Simulation summary

r2SCAN+rVV10 gives rhombohedral KPrS2(10-14)/monoclinic Ta2O5(100) a work of separation (WoS) of 0.73 J/m^2, a minimum distance across the interface d_min of 2.51 Å and an interface dipole barrier of -1.19 eV.
r2SCAN+rVV10 predicts that orthorhombic Nb5B6(010)/trigonal Li2ZrF6(10-11) (remark: this method failed a lab check: work of separation) has a work of separation (WoS) of 1.17 J/m^2.
r2SCAN+rVV10 gives tetragonal V8N(110)/orthorhombic Ba2In2O5(100) a minimum distance across the interface d_min of 1.79 Å and an interface dipole barrier of 0.58 eV.
r2SCAN+rVV10 predicts that cubic ThSe(100)/cubic ZrW2(100) has a work of separation (WoS) of 2.63 J/m^2, a minimum distance across the interface d_min of 2.48 Å and a contact potential of -1.50 eV.
r2SCAN gives IrSn/GaAs(001) an interface energy of 0.87 J/m^2.
r2SCAN+rVV10 gives cubic InTe(100)/hexagonal Zr2N2S(0001) (remark: this method failed a lab check: work of separation) a work of separation (WoS) of 0.50 J/m^2.
HSE06 gives Sn substituting for Si at the NiSi(100)/Si(111) interface (1.3 x 10^14 cm^-2) (remark: the contact is strongly strained; an idealized interface; the same calculation in r2SCAN failed its lab check) an energy of the substitutional solute deep inside the Si region, relative to the primary interface site of 0.21 eV, an E_rel (substitutional, Si atomic layer 3, main interface site = 0) of 0.06 eV, an energy difference ΔE (substitutional site in the 2nd Si atomic plane minus main interfacial site) of 0.00 eV and an energy at the Si site in bulk NiSi relative to the main interface site of 0.58 eV.
r2SCAN with hybrid band edges predicts that amorphous Si0.7Zr0.3O2 on 4H-SiC (remark: a learned potential made the glass) has a valence-band offset ΔEv (barrier for holes) of 3.105 eV.
r2SCAN+rVV10 with HSE06 band edges gives cubic Al(111) on orthorhombic InS(101) (remark: this method failed a lab check: a barrier's change between two metals on one substrate) an n-type Schottky barrier height of 0.65 eV and a p-type Schottky barrier height of 1.24 eV.
r2SCAN+rVV10 with HSE06 band edges predicts that hexagonal TaB2(0001) on InSe(0001) [P-6m2] (remark: this method failed a lab check: a barrier's change between two metals on one substrate) has an n-type Schottky barrier height of 0.50 eV and a p-type Schottky barrier height of 0.60 eV.
r2SCAN+rVV10 predicts that orthorhombic AlGaN2(010) [wurtzite (10-10)]/orthorhombic MgSiN2(100) has a work of separation (WoS) of 4.07 J/m^2, a minimum distance across the interface d_min of 1.79 Å and an interface dipole barrier of 0.69 eV.
r2SCAN with hybrid band edges predicts that a film of a-Ga0.6Ti0.4O1.46N0.16 on 4H-SiC (remark: a learned potential made the glass; this method failed a lab check: barrier for electrons) has a conduction-band offset ΔEc (Ga0.6Ti0.4O1.46N0.16 relative to 4H-SiC) of -0.132 eV.
r2SCAN predicts that a film of CrNb on a-HfSiO4 (remark: a learned potential made the glass) has a work function Φ of the detached electrode of 3.737 eV and an ideal work of separation with unrelaxed surfaces of 2.112 J/m^2.
r2SCAN with HSE06 band edges predicts that MgB2/6H-SiC(0001) (remark: this method failed its lab check) has an n-type Schottky barrier height of 1.78 eV and a p-type Schottky barrier height of 1.13 eV.
r2SCAN+rVV10 predicts that orthorhombic ScSi(111)/triclinic In4Sn3O12(01-1) (remark: this method failed a lab check: work of separation) has a work of separation (WoS) of 2.12 J/m^2.
r2SCAN+rVV10 with HSE06 band edges predicts that rhombohedral HgIn(01-12) on cubic BN(100) (remark: this method failed a lab check: a barrier's change between two metals on one substrate) has an n-type Schottky barrier height of 3.95 eV and a p-type Schottky barrier height of 1.85 eV.
r2SCAN+rVV10 predicts that orthorhombic Ir2Si(010)/hexagonal MoS2(0001) (remark: this method failed a lab check: work of separation) has a work of separation (WoS) of 1.34 J/m^2.
r2SCAN predicts that YAg/ZnO(10-10) has an interface energy of -4.64 J/m^2.
HSE06 with spin–orbit coupling predicts that the Si0.0625Ge0.875Sn0.0625/Ge0.75Si0.25 heterojunction on Ge0.75Si0.25(001) has a conduction band offset Ec(Si0.25Ge0.75) − Ec(Si0.0625Ge0.875Sn0.0625) of -0.011 eV, a valence band offset Ev(Si0.0625Ge0.875Sn0.0625) − Ev(Si0.25Ge0.75) of 0.320 eV, a theoretical band gap of Si0.0625Ge0.875Sn0.0625 of 0.615 eV and a theoretical band gap of Ge0.75Si0.25 of 0.925 eV.
HSE06 with spin–orbit coupling gives the Ga0.375Al0.625N/GaN heterojunction on GaN(0001) (remark: this method failed a lab check: barrier for holes) a valence band offset Ev(Al0.625Ga0.375N) − Ev(GaN) of -0.362 eV.
r2SCAN+rVV10 gives SnO monolayer on an AuIn2(111) electrode a work of separation without relaxation of 0.443 J/m^2, a vertical separation dz at the interface of 2.746 Å, a contact work function of 4.166 eV and a vacuum level shift on adding the 2D layer of -0.315 eV.
r2SCAN+rVV10 predicts that tetragonal SrNb4O6(001)/orthorhombic NiSb2(101) has a work of separation (WoS) of 1.31 J/m^2, a minimum distance across the interface d_min of 3.32 Å and a contact potential of -2.45 eV.
r2SCAN with HSE06 band edges gives Co/4H-SiC(0001) (remark: this method failed its lab check) an n-type Schottky barrier height of 1.48 eV and a p-type Schottky barrier height of 1.66 eV. As measured, Co on SiC has a Schottky barrier for electrons of 1.4 eV (300 K, n-type, highest reported value).
HSE06 gives scandium substitution for molybdenum at the MoSi2(110)/Si(001) interface (1.12 x 10^14 cm^-2) (remark: another sort of site lies lower; a nearly equal site gives another shift; an idealized interface; the same calculation in r2SCAN failed its lab check) an impurity energy on the Si sublattice in the first atomic plane of MoSi2, referenced to the principal interfacial site of -1.39 eV, an energy at the Mo site in the second atomic layer of MoSi2 relative to the main interface site of 0.00 eV and an energy at the Mo site in bulk MoSi2 relative to the main interface site of 1.28 eV.